DFT results

* polar orthorhombic (Pca21) ZrO2 with Gd on 6.25% of the cation sites and compensating vacancies on 1.56% of the O sites, (001) film at +3% biaxial strain, one quasi-random Zr30Gd2O63 cell, uniform polarization reversal with oxygen crossing the cation planes, through Pbcm: r2SCAN+rVV10 (remark: 4f levels left out) cell volume per cation at the saddle point 34.49 Å³, computed band gap Eg (at the transition state) 3.05 eV